DFT results

r²SCAN+rVV10 run on C12H9Br2O4P (Pc) finished: H–O nearest-neighbor distance = 1.07 Å, C–H nearest-neighbor distance = 1.08 Å, nearest-neighbour C–C distance = 1.39 Å, C–O nearest-neighbor distance = 1.39 Å, P–O nearest-neighbor distance = 1.48 Å, C–Br nearest-neighbor distance = 1.89 Å
r2SCAN run on LaCuZn3 (Cmcm) finished: ε″ (interband, 0.5 eV) = 123, ε″ (interband, 0.75 eV) = 82, ε″ (interband, 1 eV) = 46, ε″ (interband, 1.25 eV) = 28, ε″ (interband, 1.5 eV) = 19, ε″ (interband, 2 eV) = 16
r²SCAN+U shifted to the HSE06 gap run on SrLaMnNbO6 (Pc) finished: threshold energy for direct absorption of 1 per micrometer = 3.53 eV, computed offset of the absorption onset above the band gap = 0.11 eV, threshold energy for direct absorption of 10 per micrometer = 3.77 eV, direct optical absorption coefficient α at λ = 589 nm = 0.00 per μm, ideal solar cell efficiency for a 0.5 μm thick absorber with direct absorption only = 1.2 %
r2SCAN run on Y4RhSnGe4 (C2/m) finished: bare plasma frequency ωpl = 2.11 eV, vF,rms = 3.17 ×10⁵ m/s, ρ·λ = 37.5 ×10⁻¹⁶ Ω m², minimum plasma frequency = 1.66 eV, largest principal value of ωp = 2.45 eV, ρ0λ along the best axis = 30.1 ×10⁻¹⁶ Ω m²
r2SCAN run on Ba3Co4Ge4 (I-43m) finished: g(EF) = 0.45 per eV per atom
r2SCAN run on Yb3Ag2Al7 (R-3m) finished: ρλ figure of merit along the worst transport axis = 29.1 ×10⁻¹⁶ Ω m²
r2SCAN run on IrZn4Ga (C2/c) finished: N_5d(EF) of Ir in states/(eV·Ir atom) = 0.23, N_3d(EF) of Zn in states/(eV·Zn atom) = 0.004, N_4s(EF) of Ga in states/(eV·Ga atom) = 0.019, N_4p(EF) of Ga in states/(eV·Ga atom) = 0.20
r²SCAN+rVV10 run on AgPb5Br12 (C2/m) finished: conduction-band effective mass = 27.00 m_0